Calculated properties

DFT (PBEsol) run on SnGeSeTe in Cm, #8 finished: formation energy per atom = -0.24 eV/atom
DFT (PBEsol) run on TaWMo2 in Cmm2, #35 (remark: doubtful: it includes the strain energy of another functional's geometry) finished: formation energy per atom = -0.07 eV/atom
PW91 run on LaNiZn in P-62m, #189 (remark: doubtful: it includes the strain energy of another functional's geometry) finished: formation energy per atom = -0.39 eV/atom
PET-MAD-S 1.6 (machine-learned potential) run on ordered Hf0.2Zr0.8Se2 in R-3m, #166 finished: formation energy per atom = -1.25 eV/atom
MACE-MPA-0 (machine-learned potential) run on ThAgPO in P4/nmm, #129 finished: formation energy per atom = -1.95 eV/atom
PET-OMat-S (machine-learned potential) run on Ta3Ge2Si4 in C2, #5 finished: formation energy per atom = -0.37 eV/atom
DFT (PBE) run on ordered Si1.5Ge1.5N4 in Pm, #6 (remark: doubtful: it includes the strain energy of another functional's geometry) finished: formation energy per atom = -0.54 eV/atom
DFT (PBE) run on Zr3CN2 in Immm, #71 finished: formation energy per atom = -1.53 eV/atom
optB88-vdW run on TaSnSe4 in P2/m, #10 finished: formation energy per atom = -0.54 eV/atom
DFT-LDA run on SnGeSi4 in Cm, #8 (remark: doubtful: it includes the strain energy of another functional's geometry) finished: formation energy per atom = 0.17 eV/atom
DFT (PBE) run on Mg5HgSTe3Se2 in Cm, #8 (remark: doubtful: it includes the strain energy of another functional's geometry) finished: formation energy per atom = -0.92 eV/atom
SevenNet-l3i5 (machine-learned potential) run on Sr4AlGa3Ge4 in P-6m2, #187 finished: formation energy per atom = -0.52 eV/atom
PET-MAD-S 1.6 (machine-learned potential) run on Al2CS in R-3m finished: formation energy per atom = -0.52 eV/atom
PBEsol+D3(BJ) run on spinel MgIn2O4 in Fd-3m, #227 finished: formation energy per atom = -2.02 eV/atom
PBEsol+D3(BJ)-ATM run on RuRh3 in Pm-3m, #221 finished: formation energy per atom = 0.04 eV/atom
DFT-LDA run on CoSnO3 in R-3, #148 (remark: doubtful: it includes the strain energy of another functional's geometry) finished: formation energy per atom = -1.39 eV/atom
DFT (PBEsol) run on W2MoReSe4S4, freestanding sheet finished: formation energy per atom = -0.63 eV/atom
rVV10 run on VMoO5 in P4/n, sheet, 1 layer finished: formation energy per atom = -2.18 eV/atom
DFT (PBEsol) run on Ti3MoSi2C6 in C2, #5 finished: formation energy per atom = 0.07 eV/atom
DFT (PBEsol) run on TaMo2 in Fmmm, #69 finished: formation energy per atom = -0.09 eV/atom
DFT (PBE) run on YSc2N3 in P-3m1 finished: formation energy per atom = -1.82 eV/atom
SCAN run on Sc5InN6 in C2/m, #12 (remark: doubtful: it includes the strain energy of another functional's geometry) finished: formation energy per atom = -1.82 eV/atom
DFT (PBEsol) run on hexagonal Laves phase NbCr2 finished: formation energy per atom = -0.02 eV/atom; vs measured: NbCr2 (Fd-3m): formation enthalpy -5 kcal/mol (298 K)
DFT (PBEsol) run on Al5P3As2 in R3m finished: formation energy per atom = -0.51 eV/atom
PBE+D3 run on B4N3P in R-3m, #166, freestanding sheet, 1L nanosheet (remark: doubtful: it includes the strain energy of another functional's geometry) finished: formation energy per atom = -0.71 eV/atom
DFT (PBE) run on SnSi4CGe4 in Imm2 finished: formation energy per atom = 0.25 eV/atom
DFT (PBE) run on K2MgH2F2 in I4/mmm, #139 (remark: doubtful: it includes the strain energy of another functional's geometry) finished: formation energy per atom = -1.67 eV/atom
DFT (PBEsol) run on CuAg3Br4 in P-43m, #215 finished: formation energy per atom = -0.36 eV/atom
DFT (PBEsol) run on RbZrFeAs2 in I-4m2 finished: formation energy per atom = -0.50 eV/atom
r2SCAN meta-GGA run on ordered Sn0.25Si0.75C in R3m, #160 (remark: doubtful: it includes the strain energy of another functional's geometry) finished: formation energy per atom = 0.05 eV/atom
DFT (PBE) run on CdMgMo2O8 in P2, #3 finished: formation energy per atom = -1.98 eV/atom
r2SCAN meta-GGA run on K5Sr2Sb3 in I4/mmm, #139 finished: formation energy per atom = -0.79 eV/atom